DFT results

Ga7AlAs8 [F-43m], interstitial Si, an ordered alloy | HSE06 | distance between Si and its nearest neighbor Ga in the +2 charge state 2.64 Å | distance between Si and its nearest neighbor Ga in the 0 charge state 2.26 Å